## TaW2Mo [#12], C2/m order with 67% unlike pairs
LDA results
remark: doubtful: it includes the strain energy of another functional's geometry
ΔE relative to the C2/m ordered structure (44% unlike pairs): -8.287 meV/atom